DFT results

Sc2N [I41/amd] by HSE06 hybrid DFT (remark: doubtful: it includes the strain energy of another functional's geometry) -> energy relative to the P63mc structure 13.83 meV/atom
barium palladium oxide (BaPdO3) [C2/m] by WC -> energy relative to the P63mc structure 0.11 meV/atom
3C-SiC [F-43m] by Tersoff (force field) -> energy relative to the P63mc structure 0.00 meV/atom
barium oxide (BaO) [F-43m] by WC (remark: doubtful: it includes the strain energy of another functional's geometry) -> energy relative to the P63mc structure -11.66 meV/atom
TiTaAlC [P-6m2] by DFT-LDA (remark: doubtful: it includes the strain energy of another functional's geometry) -> energy relative to the P63mc structure 0.83 meV/atom